Calculated properties

Calculations on Zn₃Al₇ [C2/m, #12] with r2SCAN yield a Zn 3d PDOS per atom integrated over occupied states of 9.9, a barycentre of the filled part of the Zn 3d band referenced to the Fermi energy of -7.94 eV, an Al 3p PDOS per atom integrated over occupied states of 2.4 and a barycentre of the filled part of the Al 3p band referenced to the Fermi energy of -4.53 eV.
Calculations on C₁₂H₁₆Br₂N₂Na₂O₇S₂ [C2, #5] with r²SCAN+rVV10 shifted to the HSE06 gap yield an absorption threshold for vertical transitions at α = 1 μm⁻¹ of 4.61 eV, a computed energy difference ΔE (absorption onset minus band gap) of 0.06 eV, an absorption threshold for vertical transitions at α = 10 μm⁻¹ of 5.51 eV, an α at 589 nm (direct transitions only) of 0.00 per μm and a theoretical maximum power conversion efficiency of a 0.5 μm thick solar cell from direct absorption of 0.0 %.